Calculated properties

At the PBEsol ΔSCF on r2SCAN+rVV10 geometries level, a surface Ta atom (bonded to 3 N, and to F of the adsorbate; 0.1 Å above the adsorbate-free surface's top heavy atom; one of 5 alike) beside reacted MoF6 (split into F4Mo (on Ta) and 2 × F (on Ta)) on bare θ-TaN(0001), ending in Ta (adsorbate coverage of 1.12 per nm²) (remark: its lab check passed, but had no case like this; the surface is metastable, as it has a lower form; other products may be lower) shows a core-level Ta 4f7/2 binding-energy shift (relative to the substrate's own line) of -0.30 eV.